Task: estimate the r2SCAN+rVV10 shifted to the HSE06 gap result for orthorhombic magnesium telluride (No. 59).
Answer: direct absorption onset at α = 1 μm⁻¹ 3.38 eV, calculated optical absorption onset relative to E_g 0.14 eV, direct absorption onset at α = 10 μm⁻¹ 4.04 eV, direct contribution to the absorption coefficient at 589 nm 0.00 per μm and ideal solar conversion efficiency of a 0.5 micron thick PV cell without phonon-assisted absorption 2.0 %